With DFT-PBE, we obtain for the (001) surface of thenardite (Na2SO4) (space group Fddd) (9.4 Å film) a theoretical bandgap of 4.68 eV.

With HSE06@PBE, we obtain for a 2D sheet of InGaSe<sub>2</sub> (space group R3m, rhombohedral) (2L) a theoretical bandgap of 1.65 eV.

With hybrid DFT (HSE06), we obtain for a 2D sheet of Al<sub>5</sub>InTe<sub>3</sub>Se<sub>3</sub> a theoretical bandgap of 2.44 eV.

Calculations on the GeSi<sub>3</sub>(001) surface (space group P2/m, monoclinic) (H-capped slab of thickness 20.1 Å) with DFT (r2SCAN) yield a theoretical bandgap of 0.75 eV.

With PBEsol+D3, we obtain for the MgZn<sub>4</sub>S<sub>5</sub>(100) surface (space group I-4, tetragonal) (12.8 Å thick) a theoretical bandgap of 1.71 eV.

With HSE06@PBE, we obtain for CdZrN<sub>2</sub> (space group R-3m, rhombohedral) a theoretical bandgap of 2.93 eV.

Calculations on a 2D sheet of AlN with PW91 yield a theoretical bandgap of 2.93 eV.

With PBEsol0, we obtain for the CuZn<sub>2</sub>As<sub>2</sub>O<sub>8</sub>(001) surface (space group P-1, triclinic) (18.8 Å thick) a theoretical bandgap of 4.54 eV.

With DFT (r2SCAN), we obtain for the InGaAs<sub>2</sub>(11-20) surface (space group P3m1, trigonal) (6.2 Å thick) a theoretical bandgap of 1.12 eV. As measured, Ga0.5In0.5As (alloy, F-43m) has a band gap of 0.72 eV (polycrystal, 300 K, direct, n = 5e16 to 2.5e18 cm-3, photoconductivity).

Calculations on a 2D sheet of TiPI (space group P3m1, trigonal) (2L) with hybrid DFT (HSE06) (remark: doubtful: the step to a band edge, which was taken from another method's bands, may not hold here) yield a theoretical bandgap of 0.45 eV.

With HSE06@PBE, we obtain for the Mg<sub>2</sub>PBr(11-20) surface (space group R3m, rhombohedral) (16.9 Å thick) a theoretical bandgap of 1.59 eV.

With DFT (r2SCAN), we obtain for the (100) surface of CaPd2As2 (space group I4/mmm) (6.4 Å film) a theoretical bandgap of 0.00 eV. In experiments on bulk CaPd2As2 (ThCr2Si2 type, collapsed tetragonal, I4/mmm), the band gap is 0 eV (a metal, no gap).